Calculated properties

## a-InGaO (In:Ga = 3:1), In atom (with a share of the trapped electrons; neighbours O at 2.18, 2.24, 2.29 and 2.33 Å; nearest metal In at 3.00 Å; 2.67 Å from the defect) at an O vacancy holding one H (charge -1; as H on metal; the missing O was bonded to 3 In and 1 Ga; nearest metals In at 2.1 Å, In at 2.2 Å, Ga at 2.5 Å, In at 2.7 Å and In at 3.6 Å)
r2SCAN results
remark: not checked against measurements; a learned potential made the glass; it may ionize in a larger cell; metals trap two of the electrons, and in HSE06 such forms are almost never as stable as charge +1; without the cell's charged background, about 0.2 eV higher per unit of positive charge; with the core hole its sign may differ
initial-state In 1s binding-energy shift (relative to its element's mean in the defect-free film): 0.40 eV
initial-state In 1s binding-energy shift (relative to the same atom without the defect): 0.01 eV